DFT results

hydroxylated alpha-Al2O3 (0001) carrying 15.3 × 10¹⁴ bridging OH/cm², band of the umbrella of CH3 bonded to Si (3 modes per cell) at the reacting site after the step O-H* + SiMe3(NMe2) → O-SiMe3* + HNMe2, 1.4 nm² cell by PBEsol (remark: such values missed their lab check in r2SCAN+rVV10; the product may have lower forms) → intensity-weighted centroid of the harmonic frequencies 1182 cm⁻¹
bare (110)-oriented Mo, band of the antisymmetric deformation of CH3 bonded to C (2 modes per cell) at the reacting site after the step EtSH → SEt* + H* (EtSH dissociates at a bond to H), 1.1 nm² cell by r²SCAN+rVV10 (remark: such values missed their lab check in r2SCAN+rVV10; the product may have lower forms) → intensity-weighted centroid of the harmonic frequencies 1477 cm⁻¹, harmonic wavenumber after deuteration (H → D) 1068 cm⁻¹
InP, complex formed by a P-site vacancy and a substitutional N impurity at the P site, charge +3, Cs symmetry, local vibrational mode: the 2nd highest of 3 by r2SCAN → harmonic frequency ω 436 cm⁻¹, harmonic frequency calculated in the 64-atom host supercell with one k-point 436 cm⁻¹, harmonic vibrational frequency with the defect's ¹⁴N replaced by ¹⁵N 422 cm⁻¹
GaN, complex formed by the H interstitial and a N-site vacancy, charge +2, C3v symmetry, local vibrational mode: the highest of 2, 2-fold degenerate by r2SCAN (remark: the H fills the vacancy; may lie within the host's longitudinal optical band) → harmonic frequency ω 776 cm⁻¹, harmonic frequency calculated in the 72-atom host supercell with one k-point 781 cm⁻¹